Calculations on Zr(NEtMe)4 adsorbed on α-cristobalite SiO2(101) with 4.9 F per nm² (coverage 0.61 per nm², intact) with r2SCAN+rVV10 yield a shortest adsorbate-surface Zr(ads)···F(surf) contact (non-bonded) of 3.29 Å and a largest change in zirconium-nitrogen bond length on adsorption of -0.012 Å.